GeMe4 adsorbed on α-cristobalite SiO2(101) with 4.9 single silanols per nm², adsorbed without dissociation, 0.61/nm² | r2SCAN+rVV10 (remark: this method missed its lab check) | adsorption energy (negative if bound): -0.44 eV
atomic H adsorbed on hydroxylated α-Al2O3(0001), with 15.3 bridging OH per nm², coverage of 0.73 nm⁻² | ωB97M-V//r2SCAN+rVV10 (remark: not checked against measurements) | adsorption energy (negative if bound): 0.03 eV | adsorption energy using one-half the total energy of free H2 as the zero: 2.38 eV
WF6 adsorbed on bare TiN(100), coverage 0.86 per nm², intact | r2SCAN+rVV10 (remark: this method missed its lab check) | adsorption energy (negative if bound): -3.66 eV
ZrCl4 adsorbate on the clean (0001) surface of cobalt, adsorbed without dissociation, 1.19/nm² | r2SCAN+rVV10 (remark: this method missed its lab check) | adsorption energy (negative if bound): -2.49 eV
CoCp(CO)2 adsorbed on hydroxylated monoclinic HfO2(-111), with 2.3 terminal OH, 2.3 bridging OH and 2.3 H2O per nm², adsorbed without dissociation, 0.76/nm² | HSE06-D3//r2SCAN+rVV10 (remark: not checked against measurements) | adsorption energy (negative if bound): -0.83 eV
HCl* on Al/Ir-terminated IrAl(110) | rev-vdW-DF2 (remark: this method missed its lab check) | adsorption energy E_ads (negative = bound): -0.27 eV
TaCl5 adsorbate on the clean (111) surface of copper, adsorbed without dissociation, 1.14/nm² | vdW-DF2 (remark: the same calculation in r2SCAN+rVV10 missed its lab check) | adsorption energy (negative if bound): -0.49 eV
AlMe3 adsorbed on GaN(10-10), with one OH on each top Ga and one H on each top N, adsorbed without dissociation, 1.01/nm² | ωB97M-V//r2SCAN+rVV10 (remark: not checked against measurements; counts from the monomer, though the vapour can be largely dimers) | adsorption energy (negative if bound): -1.51 eV